First-principles data

reaction Ti(CH3CH(CH3)O)3N* + H* → Ti(CH3CH(CH3)O)2N* + CH3CH(CH3)OH* on N/Ti-terminated TiN(100) by rev-vdW-DF2 (remark: the saddle is only one stage's, and another may be higher; DFT didn't follow the whole path) => Ti-O bond length in the transition state (breaking bond) 3.88 Å, r(O···H) of the newly forming bond in the transition structure 0.99 Å, ν_imag of the transition state (magnitude, slab frozen) 59 cm-1, transition-state net Bader charge of the adsorbate -0.90 e, ZPE(TS) − ZPE(reactant state) 0.16 eV